DFT results

1. gas-phase Hf(CH₃)₂I₂···Al(CH₃)₃ adduct formed prior to ligand exchange to Hf(CH₃)₃I and Al(CH₃)₂I, spin multiplicity 1: ωB97X-D3(BJ) Hf-I internuclear distance for the bond broken in going from reactants to products 2.70 Å, Hf–I Mayer BO (bond cleaved in the reaction) 1.20, Al-C internuclear distance for the bond broken in going from reactants to products 2.04 Å, Al–C Mayer BO (bond cleaved in the reaction) 0.72, hafnium–carbon distance for the bond that the reaction forms 2.55 Å, MBO(Hf–C) for the bond formed during the reaction 0.45
2. the reaction SiFCH3* → CH3* + SiF* on Mo/Si-terminated tetragonal MoSi2(110): rev-vdW-DF2 (remark: this method missed its lab check) energy barrier for the surface reaction from the adsorbed initial state 0.69 eV